Calculated properties

Within r2SCAN+rVV10, the reaction O-H* + Ru(tmm)(CO)3 → O-Ru(CO)3(tmm·H)* (Ru(tmm)(CO)3 = tricarbonyl(trimethylenemethane)ruthenium) at a full inhibitor layer of methanesulfonic acid (bound by MeSO3H + OH* → CH3SO3* + H2O; 0.7 per nm²) on methylated a-SiO2 (SiOCH model) with 2.8 Si-CH3 and 1.4 OH per nm² (A = 1.45 nm² per cell) (remark: one patch of a glass that a learned potential made; the slab may have a lower form) is found to have a TS bond length of the reacting H–C pair of 1.55 Å, a TS bond length of the reacting Ru–O pair of 2.39 Å, a TS bond length of the reacting O–H pair of 1.13 Å and a TS bond length of the reacting Ru–C pair of 3.25 Å.
An O atom (bonded to 1 In, 1 Ga and 1 Zn at 1.86 to 2.09 Å) in amorphous InGaZnO4 (undefected host, quenched structure no. 1) was studied in r2SCAN with semicore states (remark: such values missed their lab check; a learned potential made the glass), where its ¹⁷O quadrupole coupling C_Q (eQV_zz/h) equals 4.50 MHz.
Within binary-encounter-Bethe (BEB) theory on Hartree-Fock orbitals with an ωB97M-V threshold, gaseous CF3CF=CH2 (name: 2,3,3,3-tetrafluoropropene) (remark: not checked against measurements) is found to have a k_iz (Maxwellian, T_e = 2 eV) of 5.6e-17 m³/s, a k_iz (Maxwellian, T_e = 3 eV) of 5.7e-16 m³/s, a k_iz (Maxwellian, T_e = 5 eV) of 4.9e-15 m³/s and a k_iz (Maxwellian, T_e = 10 eV) of 3.6e-14 m³/s.
the CO adsorbate layer on the mixed Ni–Si termination of NiSi(010) (axis convention b < a < c) (in-plane cell area 1.16 nm²) was studied in rev-vdW-DF2, where its work function at a coverage of 0.9 per nm² equals 5.08 eV, its Bader net charge per adsorbed species (mean) at 0.9/nm² equals -0.19 e, its work function at a coverage of 3.5 per nm² equals 5.28 eV, its Bader net charge per adsorbed species (mean) at 3.5/nm² equals -0.55 e, its work function at a coverage of 5.2 per nm² equals 5.33 eV and its Bader net charge per adsorbed species (mean) at 5.2/nm² equals -0.43 e.
Within transition-state theory on PBEsol with r2SCAN+rVV10's prefactor, Rh_1 on clean GaN(10-10) (remark: the same calculation in r2SCAN+rVV10 missed its lab check on barriers) is found to have a hop frequency per pathway in the second easiest direction at 25 °C of 3.6e-08 s⁻¹, a hop frequency per pathway in the second easiest direction at 100 °C of 0.00034 s⁻¹, a hop frequency per pathway in the second easiest direction at 250 °C of 12 s⁻¹ and a hop frequency per pathway in the second easiest direction at 400 °C of 3900 s⁻¹.
Within PBEsol + a Boltzmann size-effect model, LuOs2 (space group P63/mmc, no. 194) (Fuchs–Sondheimer p = 0, no grain-boundary scattering, averaged over orientations) (remark: not checked against measurements; its bulk resistivity comes from a calculation that missed its lab check; the mean free path is too short for Boltzmann transport to be reliable) is found to have a resistivity of a 5 nm wide square wire at 295 K of 98.9 μΩ-cm, a resistivity of a 10 nm wide square wire at 295 K of 85.8 μΩ-cm, a resistivity of a 20 nm wide square wire at 295 K of 79.6 μΩ-cm and a resistivity of a 50 nm wide square wire at 295 K of 76.1 μΩ-cm.
the gas-phase reaction AlH2(vinyl) → AlH + C2H4 was studied in ωB97M(2)//ωB97M-V (remark: not checked against measurements), where its ΔH‡_298K for a single step equals 286.0 kJ mol⁻¹.
A surface Si atom (bonded to N and Si, and to F and Cl of the adsorbate; 0.5 Å above the adsorbate-free surface's top heavy atom) beside reacted ClF3 (split into Cl (on Si) and 3 × F (on Si)) on Si(100)-(2×1) with every dimer capped by one NH2 and one H, the NH2 groups aligned on one side of the row (adsorption density 0.85 nm⁻²) was studied in r2SCAN on r2SCAN+rVV10 geometries (remark: other products may be lower), where its Bader charge on Si in the ground state equals 2.10 e and its q_Bader(Si) with the core hole (hole charge included) equals 1.83 e.
Yttrium substituting for gallium in alpha-Ga2O3 (uncharged) was studied in DFT-PBEsol, where its shortest Y–O distance around Y (×3) equals 2.11 Å, its Y–O bond-stretching stiffness for each of the 3 O atoms closest to Y equals 10.9 eV/Å², its distance from Y to each of its 4th through 6th closest O neighbors equals 2.29 Å and its Y–O stretching force constant for the 4th to 6th nearest O atoms equals 3.5 eV/Å².
2H-WS2 (space group P63/mmc) doped with 2.3×10²¹ cm⁻³ niobium occupying 12.5% of the tungsten sites (neutral dopants periodically arranged in the layered bulk, cell fixed to the undoped r2SCAN+rVV10 one, spin-orbit interaction omitted) was studied in LAK on r2SCAN+rVV10 geometries (remark: not checked against measurements), where its energy of the conduction valley at 0.25 of the way from K to H relative to the band edge (undoped host) equals 0.162 eV.
Within optB88-vdW//rev-vdW-DF2, cyclo-C(CH2CH3)(O)CHCHCHCH_ads at the Rh(111) surface (remark: the same calculation in rev-vdW-DF2 missed its lab check) is found to have a formation energy relative to CH4(g), H2O(g) and H2(g) of 5.81 eV.
ZrO2:Y (Pca2₁, 6.25% cation-site substitution, 1.56% of O sites vacant for charge balance) (uniform cation-plane-crossing switching path through Pbcm (oxygen crosses), (111) film, ε_biax = +1%, one quasirandom Zr30Y2O63 cell) was studied in HSE06 on r2SCAN+rVV10 geometries (remark: not checked against measurements), where its polarization switching barrier equals 170.2 meV per formula unit.
the gas-phase dissociation SnMe3(CF3)⁺ → SnMe2(CF3) + CH3⁺ was studied in ωB97M-V//ωB97X-D3(BJ) (remark: not checked against measurements), where its ΔE of dissociation at 0 K equals 3.68 eV.
The reaction Ru(tmm)(CO)3 → Ru(tmm)(CO)2* + CO (Ru(tmm)(CO)3 = tricarbonyl(trimethylenemethane)ruthenium) at a full inhibitor layer of 3-hexyne (bound by hexyne + H* → C6H11*; 2.5 per nm²), less one molecule per cell, on amorphous HfO2 with 6.7 OH/nm² (1.19 nm² supercell, gas pressure 10 Pa) was studied in transition-state theory on HSE06-D3(BJ)//r2SCAN+rVV10 (remark: not checked against measurements; one patch of a glass that a learned potential made; with estimated vibrations), where its Arrhenius activation energy of the reaction from the adsorbed state at 250 °C equals 2.06 eV, its log10 of the first-order rate constant for reaction of the adsorbed species, in s⁻¹, at 250 °C equals -6.6, its log10 of the backward rate constant (s⁻¹) at 250 °C equals 11.7 and its log10 of the reaction probability per impingement at T = 250 °C equals -16.6.
Within PBEsol ΔSCF on r2SCAN+rVV10 geometries, a Ti atom (bonded to 4 N, and to N of the surface) of intact adsorbed Ti(NMe2)4 on a-Si3N4 with 4.3 NH2/nm² and 4.3 NH/nm² (adsorption density 0.86 nm⁻²) (remark: not checked against measurements; one small patch, and a learned potential made the glass; the surface is metastable, as it has a lower form; partly dissociated, with a bond stretched by over 18%; a bond of the surface opens; less sure, as electrons probably drifted into a level that the hole pulls down; less sure for a transition metal in a compound) is found to have a core-level Ti 2p3/2 binding-energy shift (relative to Ti bonded to 4 N in gaseous Ti(NMe2)4) of -0.28 eV.
aqueous-phase Si–F bond scission in Si(OH)F2-F by water (aided by HF) (3 added explicit waters, c(etchant) = 1 mol/L, along the associative path) was studied in LC-ωPBE-D3(BJ)/SMD//B3LYP-D4 (remark: this method missed its lab check; in ωB97M-V/SMD it lies below a neighboring minimum, so is no barrier from that side), where its Gibbs free energy of the first transition state (Si-O bond formation) relative to the separated reactants at 25 °C equals 34.6 kJ mol⁻¹ and its Gibbs energy ΔG of transition state 2 (transfer of hydrogen) relative to the infinitely separated reactants at 25 °C equals 8.2 kJ mol⁻¹.
the gas-phase dissociation ZrEt⁺ (rearranged) → Zr + C2H5⁺ was studied in ωB97M-V//ωB97X-D3(BJ) (remark: not checked against measurements; an atom's spin-orbit lowering may be too small), where its ΔE of dissociation at 0 K equals 4.55 eV.
the gas-phase dissociative ionization e⁻ + WO2(OH) → WO2 + OH⁺ + 2 e⁻ was studied in CCSD(T)//ωB97X-D3(BJ) (remark: not checked against measurements), where its thermochemical threshold at 0 K equals 18.15 eV.
Within DFT-r2SCAN, interstitial N in RhAl (space group Pm-3m) (under 1 bar each of NH3 and H2, if no compound forms) (remark: not checked against measurements) is found to have a log₁₀ solubility of N (N/host atomic ratio) at 100 °C of -47.3, a log₁₀ solubility of N (N/host atomic ratio) at 400 °C of -25.4 and a log₁₀ solubility of N (N/host atomic ratio) at 800 °C of -15.1.
scission of chemisorbed CH3C(C)C(CH2)CH3 into adsorbed CH3C(C)C(CH)CH3 and adsorbed H on CsCl-type RuSi(110) with Ru/Si termination was studied in harmonic transition-state theory on RPBE//rev-vdW-DF2, where its 200 °C forward rate constant, log10(k/s⁻¹) equals 6.7, its 300 °C forward rate constant, log10(k/s⁻¹) equals 7.9, its 400 °C forward rate constant, log10(k/s⁻¹) equals 8.8 and its log10 of the reverse rate constant in s⁻¹ at 300 °C, per site at unit coverages equals 11.0.
the reaction [Ti(OH)4(H2O)2] + C7H6O2 ⇌ [Ti(C7H5O2)(OH)3(H2O)2] + H2O in aqueous solution (ligand, in any protonation state: benzoate) was studied in r2SCAN-D4/SMD//B3LYP-D4 with 12 explicit outer waters (remark: not checked against measurements, and ωB97M-V/SMD's mean absolute error on binding constants is 1.8 log units), where its log10(K_eq) at T = 25 °C equals 6.9.
Within PBE0-D3(BJ)//ωB97X-D3(BJ), the gas-phase DEA channel Pt(CO)2(NH3) + e⁻ → Pt(CO)(NH3)⁻ + CO (remark: not checked against measurements) is found to have a thermochemical threshold at 0 K of 0.30 eV.
Within r2SCAN with a full core hole, a random O atom in non-crystalline In-Zn oxide of metal composition In:Zn = 1:3 (no defects) (remark: such values missed their lab check; a learned potential made the glass) is found to have a mean of 32 site-resolved O K-edge NEXAFS onsets (threshold of 0.25 Mb, spectra broadened by 1 eV and calibrated to the experimental peak of ZnO) of 531.87 eV, a min E_onset of the O K edge (32 sites, σ_abs = 0.25 Mb, broadening 1 eV, aligned to exp. ZnO peak) of 531.15 eV, a max E_onset of the O K edge (32 sites, σ_abs = 0.25 Mb, broadening 1 eV, aligned to exp. ZnO peak) of 532.41 eV, a standard deviation (1σ) of the O K-edge absorption onset over 32 sites of 0.29 eV, an O K-edge absorption onset averaged over the 6 sites bonded to 2 In and 2 Zn (0.25 Mb threshold, 1 eV broadening, calibrated to the measured ZnO peak) of 531.84 eV and an O K-edge absorption onset averaged over the 3 sites bonded to 3 In and 1 Zn (0.25 Mb threshold, 1 eV broadening, calibrated to the measured ZnO peak) of 531.73 eV.
Within ωB97M-V//ωB97X-D3(BJ), the reaction Ga(O)H(g) + e⁻ → GaO⁻(g) + H(g) (remark: not checked against measurements) is found to have a thermochemical threshold at 0 K of 0.42 eV.
The recoil ejection of OH from the surface of hydroxylated α-Al2O3(1-102), with 4.1 terminal OH and 4.1 bridging OH per nm² (whole OH group kicked along the outward surface normal, 1 O–Al bond to the surface, group's O atom 0.75 Å below the topmost atom, 1.22 nm² cell, 0 K) was studied in DFT-r2SCAN (remark: not checked against measurements), where its frozen-fragment dissociation energy for loss of neutral OH equals 6.19 eV.
Within ωB97M-V/SMD//B3LYP-D4, the second intermediate in the aqueous cleavage of the Si-N bond of SiF3-NHSiH3 (a cluster model of silicon nitride) by HF2⁻ (3 further explicit waters, etchant at 1 mol/L, associative path; at this point: adduct) is found to have a Wiberg bond index of the Si–N bond to the leaving group of 0.58, an intrinsic atomic orbital partial charge on the central silicon atom of 2.04 e and an IAO charge q(N) of the leaving atom of -1.01 e.
the Co + Ta system (two neutral atoms in free space) (lowest state found, repulsive part of V(R), classical collision of moving Co with stationary Ta, lab-frame projectile energy) was studied in scalar-relativistic r2SCAN (remark: not checked against measurements), where its nuclear stopping cross section per target atom at a projectile energy of 133 eV equals 189 eV Å², its nuclear stopping cross section per target atom at a projectile energy of 398 eV equals 380 eV Å², its nuclear stopping cross section per target atom at a projectile energy of 1326 eV equals 753 eV Å² and its nuclear stopping cross section per target atom at a projectile energy of 3977 eV equals 1270 eV Å².
the reaction Mo(CH2CHCHCH2)3(g) + 2 H2(g) → Mo(s) + CH2CHCHCH2(g) + 4 C2H4(g) was studied in RPBE//rev-vdW-DF2 (remark: this method missed its lab check, putting depositions too far uphill), where its electronic reaction energy ΔE_r equals -1.11 eV, its ΔG_rxn (200 °C, each gas at 1 bar) equals -3.14 eV, its ΔG_rxn (300 °C, each gas at 1 bar) equals -3.59 eV and its ΔG_rxn (400 °C, each gas at 1 bar) equals -4.03 eV.
Cu-site Pt impurity at the 60° dislocation (b = 1/2⟨110⟩) in Cu (space group Fm-3m, no. 225) (dislocation with b = 1/2⟨110⟩ lying along ⟨110⟩ in the (111) slip plane, defect–image distance 7.6 Å along the line) was studied in DFT-PBEsol (remark: the same calculation in r2SCAN missed its lab check), where its E_b to the dislocation, positive if attractive equals 0.15 eV.
Within B2GP-PLYP-D3(BJ)//ωB97X-D3(BJ), the gas-phase dissociative electron attachment e⁻ + InMe(OH2) → In(OH2)⁻ (as loosely held pieces) + CH3 (remark: not checked against measurements) is found to have a thermochemical threshold at 0 K of 1.83 eV.
Within ωB97M-V without VV10//ωB97X-D3(BJ), gaseous S2F2 (name: disulfur difluoride) (remark: not checked against measurements) is found to have a mean static electronic polarisability of 6.60 Å3.
Within rev-vdW-DF2, the reaction CH2CH* → CH2C* + H* on Sc/Si-terminated ScSi(010) (axes c < a < b) (remark: not checked against measurements) is found to have a ΔE_r (each adsorbed species calculated separately) of 0.12 eV.